Computed values

clean GaAs(110) surface, O atom (bonded to Ga and As of the surface) of adsorbed atomic O, adsorbate coverage of 0.74 per nm² by r²SCAN+rVV10 (remark: a bond of the surface opens) → bond length between adsorbate O and surface Ga 1.80 Å, bond length between adsorbate O and surface As 1.80 Å, vertical distance above the highest heavy atom of the adsorbate-free surface 0.4 Å